First-principles data

AcScF6 [R-3m] (at 8 GPa) was studied in CHGNet 0.3.0 (machine-learned potential), where its V/N equals 12.9 Å3/atom.